When FeIr8 [I4/mmm] (biaxial ε∥ = +3%, (001) plane) is calculated with DFT (r2SCAN), the lattice parameter along the a axis is 8.362 angstrom, the c lattice constant is 3.731 angstrom, the ρ_calc is 20.29 g/cm^3, the average nearest-neighbor distance is 2.703 angstrom, the shortest Ir–X distance (X in the first shell) is 2.701 angstrom and the maximum first-shell bond length around iridium is 2.800 angstrom.

When SnZrO3 [P4mm] (+1% [110] uniaxial strain) is calculated with DFT (PBEsol), the mh* (harmonic average over directions) is 0.505 m_0.

We ran HSE06+D3(BJ) on AuO2F [C2221] and found that its calculated bandgap is 1.8 eV.

When CaGe4O4 [I41/amd] is calculated with DFT (PBEsol) (remark: doubtful: two programs disagree under PBEsol), the average DOS within approximately ±0.4 eV of the Fermi level is 0.359 states/eV per atom.

When RhNi4 [I4/mmm] is calculated with DFT (r2SCAN), the lowest optical phonon frequency at Γ (imaginary shown as negative) is 116.7 cm^-1.

We ran TPSS on TaNbRuCo3 [R3m] and found that its average DOS within approximately ±0.2 eV of the Fermi level is 1.319 states/eV per atom, its spin polarisation in the vicinity of the Fermi level is -16.42 % and its highest spin magnetic moment among all atomic sites is 0.924 μ_B.

We ran optB88-vdW on NbRu2Ag [P4/mmm] and found that its average DOS within approximately ±0.2 eV of the Fermi level is 0.984 states/eV per atom and its mean carrier speed at the Fermi energy is 3.472 10⁵ m/s.

We ran r2SCAN+rVV10 on SnBi4S7 [Cm] and found that its average distance from the Sn site to its 6 nearest neighbors is 2.868 angstrom.

When KReBr6 [R-3] (biaxial ε∥ = -1%, (0001) plane) is calculated with OFR2, the average DOS within approximately ±0.2 eV of the Fermi level is 0.596 states/eV per atom, the spin polarisation in the vicinity of the Fermi level is 100 % and the highest spin magnetic moment among all atomic sites is 1.650 μ_B.

We ran MS2 on SrPbHf2O6 [P4/mmm] and found that its formation energy is -3.1 eV atom⁻¹.

When TlAlPAs [Pmm2] is calculated with TASK, the mh* (harmonic average over directions) is 0.170 m_0.

We ran B3LYP on Sc2SbPO6 [R3m] and found that its calculated bandgap is 4.9 eV.

When RbAmO2F2 [R-3m] (biaxial ε∥ = +2.25%, (11-20) plane) is calculated with HSE12s, the highest spin magnetic moment among all atomic sites is 3.598 μ_B.

When Cs2NaRhF6 [Fm-3m] is calculated with optB88-vdW, the atomic volume is 17 Å³/atom.

When Li2CrF4 [C2/m] is calculated with PBEsol+DMFT, the highest long-lived on-site d-electron moment in the paramagnetic (PM) phase is 3.917 μ_B and the maximum instantaneous local moment of a d shell is 3.946 μ_B.

When Ca8CuNi3 [Pm] is calculated with DFT (PBEsol), the formation energy is -0.1 eV atom⁻¹.